DFT results

Formula; Symmetry; Theory; Remark; Excess enthalpy over a mechanical mixture of P3m1 Ca2AsCl and P3m1 Ca2AsBr [meV/atom]
Ca6As3Br2Cl; P31m; DFT-LDA; doubtful: it includes the strain energy of another functional's geometry; 2.175